Computed values

Al2S2IBr (Cm) was studied in DSH, where its calculated E_gap equals 4.04 eV.
Within r2SCAN+D3(BJ)-ATM, Zn4InGaO7 (P63/mmc) (ε_[1-100] = +1%, uniaxial) is found to have a calculated E_gap of 1.52 eV. Experiment gives Zn4InGaO7 (amorphous) an optical gap of 2.85 eV (298 K, nominal target composition, film Zn content differs, Tauc plot).